TiMoB2 in Pmc21 by DFT (r2SCAN) => formation energy from the elements -0.9 eV atom⁻¹
Ca3Mg4 in #176 by DFT (r2SCAN) => average net Bader charge per Ca atom 1.16 e, average net Bader charge per Mg atom -0.87 e
Cu2Au3Ge in #123 by DFT (r2SCAN) => bare Drude plasma energy 6.83 eV, −ε′/ε″ (633 nm) 1.0, fraction of incident sunlight absorbed by an opaque specimen 24 %, daylight transmission at 10 nm thickness 27 %, hyperbolic spectral bandwidth Δ(ħω) 0.00 eV, ⟨ε_2^inter⟩ (800–2500 nm) 51
Cs2Pd4U6S17 in #128 by DFT (r2SCAN) => VBM offset between the two spin channels 0.85 eV, CBM offset between the two spin channels 0.39 eV
YAu2Si in Cmcm by DFT (r2SCAN) => volume per atom 19 Å3/atom
Ni2SnGe in P-6m2 by DFT (r2SCAN) => interband contribution to ε_2 at 0.5 eV 39, interband contribution to ε_2 at 0.75 eV 33, interband contribution to ε_2 at 1 eV 23, interband contribution to ε_2 at 1.25 eV 15, interband contribution to ε_2 at 1.5 eV 10, interband contribution to ε_2 at 2 eV 16
La2YBi3 in #139 by r2SCAN+rVV10 => fraction of incident sunlight absorbed by an opaque specimen 59 %, daylight transmission at 10 nm thickness 34 %, hyperbolic spectral bandwidth Δ(ħω) 0.00 eV, ⟨ε_2^inter⟩ (800–2500 nm) 11
CsRbGeOSeS in #12 by r2SCAN+rVV10 => Ge 4p orbital occupancy per atom 1.6, occupied Ge 4p band center relative to the valence band maximum -4.58 eV, O 2p orbital occupancy per atom 5.0, occupied O 2p band center relative to the valence band maximum -3.12 eV, Se 4p orbital occupancy per atom 4.9, occupied Se 4p band center relative to the valence band maximum -0.80 eV
Ca3Cu4Ge4 in #71 by DFT (r2SCAN) => volume per atom 18 Å3/atom
KCoO2 in #129 by r2SCAN+U => hole effective mass in the ab plane 1.1 mₑ
Ir6Sn2B in Fm-3m by DFT (r2SCAN) => calculated electronic band gap 0.0 eV
Ca2SnBiN in P4/mmm by DFT (r2SCAN) => magnitude of e²qQ/h at the N site 3.35 MHz, highest NQR transition frequency for N 2.51 MHz
PdZrTe3 in #11 by r2SCAN+rVV10 => 400–700 nm absorption cross section per volume of a sphere in water in the small-particle limit 18 μm²/μm³, 700–1350 nm absorption cross section per volume of a sphere in water in the small-particle limit 9.6 μm²/μm³
PdPtAgBi in #216 by hybrid DFT (HSE06) => calculated band gap including spin-orbit coupling 0.00 eV
Tb3Co3Ga in #63 by DFT (r2SCAN) => plasma frequency 2.69 eV, Fermi-surface rms average of v_F 3.13 ×10⁵ m/s, ρλ 23.4 ×10⁻¹⁶ Ω m², plasma frequency along the direction where it is lowest 2.01 eV, maximum plasma frequency 3.33 eV, best-axis ρλ 15.7 ×10⁻¹⁶ Ω m²
Sc2RuIn2 in I4/mmm by DFT (r2SCAN) => plasma frequency 4.05 eV, Fermi-surface rms average of v_F 5.42 ×10⁵ m/s, ρλ 19.7 ×10⁻¹⁶ Ω m², plasma frequency along the direction where it is lowest 3.85 eV, maximum plasma frequency 4.14 eV, best-axis ρλ 18.3 ×10⁻¹⁶ Ω m²
Ta6MnFe in #139 by DFT (r2SCAN) => average Bader volume of Ta 16.8 Å3, average Bader volume of Mn 14.5 Å3, average Bader volume of Fe 14.4 Å3
Pb2In2Si2O9 in #33 by DFT (r2SCAN) => average Bader volume of Pb 25.2 Å3, average Bader volume of In 11.7 Å3, average Bader volume of Si 2.8 Å3, average Bader volume of O 15.1 Å3
CaPdZn2Si in Imm2 by DFT (r2SCAN) => formation energy from the elements -0.5 eV atom⁻¹
RbBa2MnCl8 in #2 by r2SCAN+U+rVV10 shifted to the HSE06 gap => calculated E_onset − E_g 0.08 eV, direct-transition absorption onset at α = 10 × 10⁴ cm⁻¹ 2.49 eV, α at 589 nm (direct transitions only) 3.1 per μm, maximum theoretical PV efficiency for a 0.5-micrometer-thick absorber (direct absorption only) 22.1 %
CsPb2HgBr8 in #2 by r2SCAN+rVV10 => band center ε_5d − E_F of occupied Hg states -6.22 eV, Br 4p orbital occupancy per atom 5.4, band center ε_4p − E_F of occupied Br states -2.11 eV
Ca6Ni2Au in #71 by DFT (r2SCAN) => CIE L* 80, colour parameter a* 2, CIE b* 1, C*_ab 3
LaIn5 in Immm by DFT (r2SCAN) => interband contribution to ε_2 at 3 eV 10, interband contribution to ε_2 at 5 eV 4.2
MgFeGe2O6 in #15 by r2SCAN+U => volume per atom 11 Å3/atom
CaFeV(P2O7)2 in #1 by r2SCAN+U shifted to the HSE06 gap => zero-frequency electronic refractive index 1.71, ion-clamped dielectric constant 2.91, optical constant n at 589 nm 1.76, optical birefringence (λ → ∞) 0.052, birefringence at 589 nm 0.073, direct-transition absorption onset at α = 1 × 10⁴ cm⁻¹ 2.38 eV
CoNiAs in #129 by DFT (r2SCAN) => Co 3d orbital occupancy per atom 7.9, band center ε_3d − E_F of occupied Co states -1.99 eV, Ni 3d orbital occupancy per atom 8.9, band center ε_3d − E_F of occupied Ni states -2.36 eV, As 4s orbital occupancy per atom 1.6, band center ε_4s − E_F of occupied As states -12.74 eV
Sc6SnGe2S3 in C2/m by DFT (r2SCAN) => DOS at the Fermi level (SOC included) 0.29 per eV per atom
Sr2EuSbO6 in #148 by DFT (r2SCAN) => VB effective density of states at 300 K 2.3e+20 cm⁻³, energy separation to the next valence band of the same spin 0.00 eV, energy distance to the opposite-spin VBM 0.82 eV
Na2UO3(TeO3) in R3 by r2SCAN shifted to the HSE06 gap => calculated E_onset − E_g 0.65 eV, direct-transition absorption onset at α = 10 × 10⁴ cm⁻¹ 3.18 eV, α at 589 nm (direct transitions only) 0.00 per μm, maximum theoretical PV efficiency for a 0.5-micrometer-thick absorber (direct absorption only) 7.0 %
C14H8Cl4N2OS in #2 by r2SCAN+rVV10 => N 2p orbital occupancy per atom 3.7, occupied N 2p band center relative to the valence band maximum -6.32 eV, S 3p orbital occupancy per atom 4.4, occupied S 3p band center relative to the valence band maximum -1.23 eV, Cl 3p orbital occupancy per atom 5.0, occupied Cl 3p band center relative to the valence band maximum -3.36 eV
Ba2YPt4Sn3 in #115 by DFT (r2SCAN) => interband contribution to ε_2 at 0.5 eV 58, interband contribution to ε_2 at 0.75 eV 42, interband contribution to ε_2 at 1 eV 23, interband contribution to ε_2 at 1.25 eV 20, interband contribution to ε_2 at 1.5 eV 21, interband contribution to ε_2 at 2 eV 9.7
CrSn2F6 in #15 by r2SCAN+U+rVV10 => volume per atom 15 Å3/atom